| formula | space group | system | method | theoretical band gap E<sub>g</sub> [eV] |
|---|---|---|---|---|
| BaSrBiAt | R3m | (11-20) face, 5.0 Å film | HSE06 | 1.47 |
| LuIrSn | P-62m | (10-10) face, 19.3 Å film | HSE06 | 0.00 |
| TaSnPtS<sub>6</sub> | Cm | sheet, 1 layer | HSE06 | 0.00 |
| KNaCdSnS4 | I-4 | - | HSE06 | 3.07 |